hydrogen-terminated silicon (111) with one Si-H bond per top-layer atom, etch step (*Si)3Si• + CHF3(g) → (*Si)3SiF + CHF2(g) (the dangling bond taking F from CHF3), A_cell = 1.15 nm² | HSE06-D3(BJ)//r2SCAN+rVV10 (remark: not checked against measurements) | adsorption energy before reaction (negative if bound): -0.14 eV | reaction energy (from the separated reactants to the separated products): -0.22 eV | reaction energy (from the separated reactants to the adsorbed products, before desorption): -0.34 eV | desorption energy of the gaseous product: 0.13 eV
tetragonal (P42/nmc) HfO2 with Ce on 6.25% of the cation sites, clamped to the polar phase's (111) plane at 0% biaxial strain, in its own lowest orientation, one quasi-random Hf30Ce2O64 cell | r2SCAN+rVV10 (remark: this method missed its lab check; functionals disagree widely) | mean static permittivity (at fixed strain): 77.7 | static permittivity normal to the film (at fixed strain, with its fourfold axis at about 55° to the film's normal): 88.4 | lowest principal static permittivity (at fixed strain): 18.3 | middle principal static permittivity (at fixed strain): 88.6 | highest principal static permittivity (at fixed strain): 126.1
a free-standing (101) film of 5 cation layers cut from tetragonal (P42/nmc) Hf0.5Zr0.5O2, indexed on a 3.6 × 3.6 × 5.2 Å cell, Hf and Zr in alternate planes, bare | PBEsol on r2SCAN+rVV10 geometries (remark: not checked against measurements) | surface energy (mean of both faces): 1.22 J/m2 | energy relative to the bulk monoclinic (P21/c) phase: 449.1 meV per cation | energy of the crystal that it was cut from relative to the bulk monoclinic (P21/c) phase: 106.6 meV per cation | magnitude of the difference between its faces' vacuum levels: 0.02 eV
SiPh(OMe)3 adsorbed on bare β-Mo2N(001), intact molecule, surface coverage 0.69 nm^-2 | r2SCAN+rVV10 (remark: the surface is metastable, as it has a lower form) | deformation energy of the surface: 0.82 eV | deformation energy of the adsorbate: 2.19 eV | interaction energy of the deformed adsorbate and surface: -7.52 eV | nonlocal dispersion term of the adsorption energy: -1.21 eV
gas-phase dissociation Ge(NMe2)2 → Ge(NMe2) + NMe2 | B2GP-PLYP-D3(BJ)//ωB97X-D3(BJ) (remark: not checked against measurements) | bond dissociation energy at 0 K: 2.93 eV
gaseous Hf(OH)3, name: trihydroxohafnium | binary-encounter-Bethe (BEB) theory on Hartree-Fock orbitals with an ωB97M-V threshold (remark: not checked against measurements; Hartree-Fock's electronic state may differ from DFT's) | total electron-impact ionization cross section at 50 eV: 8.86 Å² | total electron-impact ionization cross section at 70 eV: 9.63 Å² | total electron-impact ionization cross section at 100 eV: 9.66 Å² | total electron-impact ionization cross section at 200 eV: 8.09 Å² | total electron-impact ionization cross section at 500 eV: 4.98 Å² | total electron-impact ionization cross section at 1000 eV: 3.08 Å²
zinc-blende GeSi (F-43m), interstitial Cr, in the growth that favours it most, with chemical potentials relative to the elements of -0.79 eV for Cr | r2SCAN with HSE06 band edges (remark: a lower state may be missing; the defect may not keep this charge in a larger cell; not checked against measurements) | formation energy with Fermi level at valence band top (charge +2): 2.51 eV | formation energy with Fermi level at valence band top (charge -2): 6.15 eV
reduced-density amorphous InGaZnO4 (ρ = 5.24 g cm⁻³), nearest metal to an H on metal at interstitial H (charge -1) | r2SCAN ΔSCF (remark: not checked against measurements; a learned potential made the glass; without the cell's charged background, about 0.2 eV higher per unit of positive charge; some sites aren't minima in HSE06; some sites include a lasting rearrangement of the glass; most sites probably have a lower form) | core-level Zn 2p binding-energy shift (relative to its element's mean in the defect-free film, mean over 12 sites where that is Zn): -0.12 eV | core-level Zn 2p binding-energy shift (relative to its element's mean in the defect-free film, lowest of 12 sites where that is Zn): -0.54 eV | core-level Zn 2p binding-energy shift (relative to its element's mean in the defect-free film, highest of 12 sites where that is Zn): 0.39 eV
elementary step MoI4* + * → MoI3* + I* on tetragonal MoSi2(112) with Si termination | rev-vdW-DF2 (remark: this method puts whole depositions too far uphill) | reaction energy (each species adsorbed separately): -1.92 eV
amorphous Si3N4, surface groups: 4.3 NH2/nm² + 4.3 NH/nm², reaction Mo(cht)(CO)3 → Mo(cht)(CO)2* + CO (Mo(cht)(CO)3 = tricarbonyl(cycloheptatriene)molybdenum), 1.16 nm² periodic slab, gas held at 10 Pa | transition-state theory on r2SCAN+rVV10 (remark: this method missed its lab check on sticking probabilities; its edge-sharing tetrahedra may be unusually reactive; one patch of a glass that a learned potential made; the slab has a lower form) | log10 of the net rate per site in s⁻¹, ignoring competing reactions (150 °C): -9.3 | log10 of the net rate per site in s⁻¹, ignoring competing reactions (250 °C): -7.9 | log10 of the net rate per site in s⁻¹, ignoring competing reactions (350 °C): -6.9 | log10 of the net rate per site in s⁻¹, ignoring competing reactions (450 °C): -6.1
amorphous In-Zn oxide (In:Zn = 1:2), In atom (neighbours O at 2.11, 2.15, 2.17, 2.19 and 2.20 Å; H at 2.39 Å; nearest metal In at 3.28 Å; 2.39 Å from the defect) at interstitial H (charge 0; as H on metal; nearest metals Zn at 1.7 Å, In at 2.4 Å, Zn at 2.8 Å, In at 2.9 Å and Zn at 3.1 Å) | HSE06 on r2SCAN geometries (remark: a learned potential made the glass; the structure isn't a minimum in HSE06; this method's Ga and In couplings were 30 to 70% too small in two measured radicals; the isotropic part lacks core polarization; this form is never the stable one in HSE06) | isotropic ¹¹⁵In hyperfine coupling: -110 MHz | principal ¹¹⁵In hyperfine value (smallest in size): -99.0 MHz | principal ¹¹⁵In hyperfine value (middle in size): -116 MHz | principal ¹¹⁵In hyperfine value (largest in size): -116 MHz
the gas-phase reaction TaMeF4 → TaF4 + Me | a collision-limit estimate on PBE0-D3(BJ) (remark: not checked against measurements) | log10 of an upper bound on the high-pressure rate constant in s⁻¹ (200 °C): -13.3 | log10 of an upper bound on the high-pressure rate constant in s⁻¹ (300 °C): -7.8 | log10 of an upper bound on the high-pressure rate constant in s⁻¹ (400 °C): -4.0
amorphous 1:1:4 indium-gallium-zinc oxide, Zn atom (bonded to 4 O; to 5 O without the defect; 2.39 Å from the defect) at an O vacancy (charge +2; the missing O was bonded to 2 In and 2 Zn; nearest metals Zn at 2.4 Å, In at 2.4 Å, In at 2.4 Å, Zn at 2.9 Å and Zn at 3.4 Å) | r²SCAN (remark: not checked against measurements; a learned potential made the glass; without the cell's charged background, about 0.2 eV higher per unit of positive charge; with the core hole its sign may differ) | initial-state Zn 1s binding-energy shift (relative to its element's mean in the defect-free film): 0.18 eV | initial-state Zn 1s binding-energy shift (relative to the same atom without the defect): 0.50 eV
beta-Ga2O3 (C2/m), Ca on Ga's site, on the 4i site with 6 O neighbours at a mean 2.00 Å | r²SCAN | unpaired electrons (charge 0): 1 | unpaired electrons (charge -1): 0.0
reaction Rh(EtCp)(cod)* → Rh(cyclo[CH2CH2CHCHCH2CHCHCH])(EtCp)* + H* on Rh(111), cod: 1,5-cyclooctadiene | harmonic transition-state theory on rev-vdW-DF2 (remark: this method missed its lab check on barriers) | log10 of the forward rate constant in s⁻¹ (200 °C): 7.1 | log10 of the forward rate constant in s⁻¹ (300 °C): 8.1 | log10 of the forward rate constant in s⁻¹ (400 °C): 8.8 | log10 of the backward rate constant in s⁻¹ (300 °C, per site at unit coverages): -7.9 | log10 of the reaction probability per collision from the gas (300 °C): 0.0
one Ta atom on free-standing monolayer 1H-MoS2 with a 21.8° tilt boundary of pentagons and heptagons, with S-S bonds | r2SCAN+rVV10 (remark: this method missed its lab check) | binding energy (at its deepest site, against the free atom, positive if bound): 9.96 eV | energy relative to bulk Ta (at its deepest site): -1.65 eV | energy relative to an adatom on the pristine sheet (at its deepest site): -6.84 eV
Σ3 (112)[1-10] symmetric tilt grain boundary in rock-salt TaC | r²SCAN (remark: not checked against measurements) | work of separation to the crystal's plain, relaxed faces: 4.62 J/m² | work of cleaving the perfect crystal on the boundary's planes: 6.76 J/m²
gaseous GaH(OH)⁺, singlet, cation of: hydrido(hydroxo)gallium | ωB97X-D3(BJ) | harmonic wavenumber (mode 1 of 6 in ascending order): 487 cm-1 | harmonic wavenumber (mode 2 of 6 in ascending order): 503 cm-1 | harmonic wavenumber (mode 3 of 6 in ascending order): 671 cm-1 | harmonic wavenumber (mode 4 of 6 in ascending order): 870 cm-1 | harmonic wavenumber (mode 5 of 6 in ascending order): 2217 cm-1 | harmonic wavenumber (mode 6 of 6 in ascending order): 3852 cm-1
α-cristobalite SiO2(101) with 4.9 single silanols per nm², band of the bend of OH bonded to Si (mixed with the motion of the slab's own bonds; Si-O stretch of OH bonded to Si; 2 modes per cell) at the reacting site before the step O-H* + Ru(EtCp)(dmpd) → O-Ru(EtCp)* + Hdmpd (dmpd = 2,4-dimethylpentadienyl), 1.6 nm² cell | GGA-PBEsol (remark: not checked against measurements) | infrared intensity (per cell, field normal to the surface): 11 km/mol
bare Cu(111) slab, C atom (in CO; bonded to O, and to Cu of the surface) of reacted Cr(CO)6 (split into C5CrO5 (on Cu) and CO (on Cu)), areal coverage of 1.14 per square nanometer | r2SCAN ΔSCF on r2SCAN+rVV10 geometries (remark: not checked against measurements; other products may be lower) | core-level C 1s binding-energy shift (relative to C bonded to O and Cr in gaseous Cr(CO)6, after adding the adsorbate-free surface's work function): -2.54 eV | initial-state part of the C 1s shift (relative to C bonded to O and Cr in gaseous Cr(CO)6, after adding the adsorbate-free surface's work function): 0.35 eV | final-state (screening) part of the C 1s shift (relative to C bonded to O and Cr in gaseous Cr(CO)6, after adding the adsorbate-free surface's work function): -2.89 eV
gaseous GeF2Cl, name: chlorodifluorogermyl radical | ωB97M-V//ωB97X-D3(BJ) | change in the cation's energy on relaxing from the neutral's geometry: -1.30 eV | change in the anion's energy on relaxing from the neutral's geometry: -0.88 eV
RuF4 adsorbed on Ru(0001) | detailed balance with unit sticking on RPBE//rev-vdW-DF2 (remark: the same calculation in rev-vdW-DF2 missed its lab check on binding energies; some starts fell apart, so it may be short-lived) | log10 of the desorption rate constant in s⁻¹ (200 °C): -6.8 | log10 of the desorption rate constant in s⁻¹ (300 °C): -2.5 | log10 of the desorption rate constant in s⁻¹ (400 °C): 0.6
the transition state of the gas-phase reaction Si(OCH3)3(CH2CH2CH3) + Si(OH)(NH2)3 → Si(NH2)3(OSi(OCH3)2(CH2CH2CH3)) + CH3OH, singlet path; second reactant: a molecular model of a silanol on nitride; surface modeled: silicon nitride | ωB97X-D3(BJ) | Si-O distance (breaking bond): 1.85 Å | Si-O Mayer bond order (breaking bond): 0.72 | H-O distance (breaking bond): 1.28 Å | H-O Mayer bond order (breaking bond): 0.35 | Si-O distance (forming bond): 1.89 Å | Si-O Mayer bond order (forming bond): 0.73
amorphous indium zinc oxide with an atomic In:Zn ratio of 1:1, In atom (neighbours O at 2.09, 2.12, 2.19, 2.19 and 2.20 Å; nearest metal Zn at 3.04 Å; 2.13 Å from the defect) at an O vacancy (charge +1; the missing O was bonded to 2 In and 2 Zn; nearest metals Zn at 1.9 Å, In at 2.0 Å, In at 2.1 Å, Zn at 2.3 Å and Zn at 3.1 Å) | LAK on r2SCAN geometries (remark: a learned potential made the glass; it may ionize in a larger cell; this form is never the stable one in HSE06) | net s spin on the atom (in its PAW sphere): 0.012 electrons | net p spin on the atom (in its PAW sphere): 0.017 electrons | net d spin on the atom (in its PAW sphere): 0.010 electrons